HSE06-D3(BJ)//r2SCAN+rVV10 gives Mo(CO)6 adsorbed on a full inhibitor layer of (dimethylamino)trimethylsilane (bound by SiMe3(NMe2) + H* → SiC3H9* + C2H7N; 2.8 per nm²), less one molecule per cell, on amorphous SiO₂ with 4.1 OH/nm² (in-plane cell area 1.45 nm²) (remark: not checked against measurements; one patch of a glass that a learned potential made; the slab has a lower form) a molecular adsorption energy (negative if bound) of -0.69 eV.
optB88-vdW//r2SCAN+rVV10 gives MoO2Cl2 adsorbed on a full inhibitor layer of pyridine (bound by pyridine → C5H4N* + ½ H2; 4.7 per nm²), less one molecule per cell, on bare W(110) surface (in-plane cell area 1.48 nm²) (remark: not checked against measurements; it binds more strongly between the inhibitors; the adsorbed precursor has a lower state, perhaps behind a barrier; the inhibitors move aside, over an unknown barrier) a molecular adsorption energy (negative if bound) of -2.05 eV.
rev-vdW-DF2//r2SCAN+rVV10 predicts that tricarbonyl(2,3-dimethylbutadiene)ruthenium adsorbed on a full inhibitor layer of acetic acid (bound by AcOH → C2H3O2* + ½ H2; 7.6 per nm²), less one molecule per cell, on bare Ru(0001) surface (in-plane cell area 1.57 nm²) (remark: not checked against measurements) has a molecular adsorption energy (negative if bound) of -0.37 eV.
rev-vdW-DF2//r2SCAN+rVV10 gives trichloro(cyclopentadienyl)hafnium adsorbed on a full inhibitor layer of acetic acid (bound by AcOH + NH2* → C2H3O2* + NH3; 4.3 per nm²), less one molecule per cell, on a-Si₃N₄ surface bearing 4.3 NH₂ groups and 4.3 NH groups per nm² (in-plane cell area 1.16 nm²) (remark: not checked against measurements; one patch of a glass that a learned potential made; the slab has a lower form) a molecular adsorption energy (negative if bound) of -1.17 eV.